First-principles data

| compound | space group | system | functional | V/N [Å³ per atom] |
|---|---|---|---|---|
| Pt7Pd | Fm-3m | +0.75% biaxial strain in the (001) plane | r2SCAN meta-GGA | 15.3 |
| monoclinic Mg3Zn2CdSe3Te3 | Cm | - | DFT (PBEsol) | 28.1 |
| monoclinic WPO4F | C2/c | biaxially strained by +2% in the (001) plane | PET-OMat-S (machine-learned potential) | 14.7 |
| cubic Ta7Co | Pm-3 | biaxially strained by +0.75% in the (001) plane | PET-OMAD-S (machine-learned potential) | 17.1 |
| ZnIn2CdF6 | P4/mmm | at 3 GPa | vdW-DF-cx | 15.0 |
| orthorhombic CsKPdSe2 | Imm2 | - | r2SCAN meta-GGA | 30.4 |
| tetragonal Sc4PSe3 | I4/mmm | - | r2SCAN meta-GGA | 20.0 |
| trigonal LiSmPd2P2 | P-3m1 | under uniaxial strain of -2.4% in the [1-100] direction | CHGNet 0.3.0 (machine-learned potential) | 16.8 |